DFT results

CaHfP (P4/nmm)
functional: r2SCAN meta-GGA
atomic volume: 21.6 Å³ per atom